Computed values

Task: estimate the DFT (PBEsol) result for Mg substituting for Ag in RbAgHgSe2 (C2/m) (1 in 6).
Answer: substitution energy -1.5 eV

Task: estimate the HSE06+D3 result for a two-dimensional structure of trigonal Sc2CF2 (P-3m1) (1L nanosheet).
Answer: cleavage energy 0.4 J/m2

Q: What does DFT (PBEsol) give for Mg4La2PtAg (Amm2)?
A: The volume is 24 Å³/atom.

Q: What does MACE-MPA-0 (machine-learned potential) give for orthorhombic Fe3Co3Ni2 (Fmmm)?
A: The shear modulus (Hill average) is 68.59 GPa, the Young's modulus (Hill average) is 181.1 GPa, the Poisson's ratio (Hill average) is 0.320, the longitudinal speed of sound in a polycrystal is 5.541 km/s, the transverse speed of sound in a polycrystal is 2.852 km/s and the elastic Debye temperature is 422.9 K.